DFT results

- GdIn$_{3}$ (Pm$\bar{3}$m), on the r2SCAN structure: RPA (remark: from fcc In) formation energy per atom -0.5 eV per atom
- zabuyelite (Li2CO3) (C2/c): r2SCAN+D3 formation energy per atom -2.0 eV per atom; vs lab value: formation enthalpy = -1215.9 kJ/mol (298 K)
- 2MC-Sb$_{5}$O$_{7}$I: optB86b-vdW a-axis lattice constant 6.795 Å, cell length b 12.629 Å, cell length c 13.462 Å, β 121.28 °
- cubic BaSnO$_{3}$ (Pm$\bar{3}$m), on the r2SCAN+D4 structure: r2SCAN (remark: of the electrons alone, at long wavelengths) refractive index 2.08, double refraction 0.000; vs lab value: refractive index = 1.94 (cubic perovskite, single crystal, at 1000 nm)
- Ba$_{2}$NiWO$_{6}$ (Fm$\bar{3}$m): PBE+U (remark: in its own antiferromagnetic order) net magnetic moment μ 0.0 μ_B/atom
- rock-salt RbBr (Fm-3m): LDA longitudinal sound velocity 2.81 km/s, speed of sound (shear) 1.48 km/s, Debye temperature (Θ$_{D}$) 136 K; vs lab value: longitudinal speed of sound = 2.58 km/s (B1, polycrystal), transverse speed of sound = 1.387 km/s (rock salt, single crystal, 295 K, Hill average of single-crystal constants, ultrasonic pulse), Debye temperature = 128.5 K (NaCl structure, from elastic constants, zero pressure)
- AlTi$_{4}$N$_{3}$ (P6$_{3}$/mmc): PBEsol (remark: the same as without the splitting, since it is a metal in PBEsol) maximum phonon frequency at Γ with the non-analytical term correction 621 cm⁻¹
- LaNiO$_{2}$ (P4/mmm): r2SCAN C33 260 GPa, C44 46.7 GPa, C66 90.1 GPa